O3 Pb2 (No. 14) by r2SCAN => magnetic moment per atom 0.0 μ_B/atom
In2 Re2 Ti3 (No. 139) by r2SCAN => formation enthalpy -0.3 eV atom⁻¹